First-principles data

Y$_2$CaO$_4$ in Cmcm by MACE-MPA-0+D3(BJ) (machine-learned potential) => formation enthalpy -3.56 eV per atom